First-principles data

compound; symmetry; theory; largest on-site spin moment [μ_B]
hexagonal cobalt tin carbide Co6Sn4C; P63/mmc; PBE; 0.000